Compound  System  Functional  Remark  Result
interstitial H in amorphous In-Ga-Zn oxide (In:Ga:Zn = 2:1:1)  171-atom sample no. 3  HSE06 (relaxed in HSE06)  a learned potential made the glass; not checked against measurements; the RPA puts such levels lower in energy  +1/-1 charge-state transition level measured downward from the CBM (each charge at its preferred site, non-hydride configurations excluded at -1) -1.02 eV; +1/-1 transition level depth below the conduction band edge, from the global-minimum site of each charge state -0.82 eV
gas-phase reaction CH3CH2OH + cyclo[CH2SiH2CH2SiH2] → CH3CH2OSiH2CH2SiH2CH3  second reactant: a molecular model of a carbosilane ring of two Si; surface modeled: a low-k organosilicate  transition-state theory with Eckart tunneling on PBE0-D3(BJ)//ωB97X-D3(BJ)  not checked against measurements  log10(k∞/cm³ molecule⁻¹ s⁻¹) at 100 °C -29.0; log10(k∞/cm³ molecule⁻¹ s⁻¹) at 200 °C -25.9; log10(k∞/cm³ molecule⁻¹ s⁻¹) at 300 °C -23.9; log10(k∞/cm³ molecule⁻¹ s⁻¹) at 400 °C -22.5
the reaction WOCl4* + H* → WOCl3* + HCl* on Si-terminated tetragonal WSi2(112)  -  optB88-vdW//rev-vdW-DF2  this method puts whole depositions too far uphill; the surface itself rearranges  reaction energy E_rxn, non-interacting separate adsorbates 0.78 eV
regular Ga-O bond near the interface of amorphous Al2O3 on β-Ga2O3(-201)  1.8 Å into the β-Ga2O3 from interface 1, total charge 0, reaction: Ga-O + H2 → Ga-H + H-O  r2SCAN+rVV10  one path at one site in one model; an end point may not be fully relaxed; the products have a lower arrangement; not checked against measurements  reverse reaction barrier 0.21 eV